DFT results

| Formula | Symmetry | Functional | Result |
|---|---|---|---|
| monoclinic ordered Ba₂Sn₀.₅Si₀.₅O₄ | Pm | HSE06 hybrid DFT | mean Si–neighbor distance (4 nearest neighbors) 1.647 Å; mean Sn–neighbor distance (4 nearest neighbors) 1.941 Å |
| orthorhombic Si₂GeP₄ | Imma | r2SCAN meta-GGA | mean Si–neighbor distance (4 nearest neighbors) 2.337 Å |
| Mg2SiGeN4 | Pc | r2SCAN meta-GGA | mean Si–neighbor distance (4 nearest neighbors) 1.751 Å; mean Ge–neighbor distance (4 nearest neighbors) 1.861 Å |
| monoclinic SiGe₅P₆ | Cm | r²SCAN+D3(BJ) | mean Si–neighbor distance (4 nearest neighbors) 2.295 Å; mean Ge–neighbor distance (4 nearest neighbors) 2.358 Å |
| orthorhombic ordered Sn₀.₅Si₀.₂₅Ge₀.₂₅ | Imm2 | r2SCAN meta-GGA | mean Si–neighbor distance (4 nearest neighbors) 2.561 Å |
| monoclinic Ba₂SiS₂Se₂ | P2₁/m | r2SCAN meta-GGA | mean Si–neighbor distance (4 nearest neighbors) 2.199 Å |